Calculated properties

crystal; symmetry; system; functional; result
AcSi2P2N7; Pmn21; (010) surface; r2SCAN; surface energy σ 1.91 J m-2
Cs2NiCuAs2; Pmc21; -; r2SCAN; computed electronic band gap 0.00 eV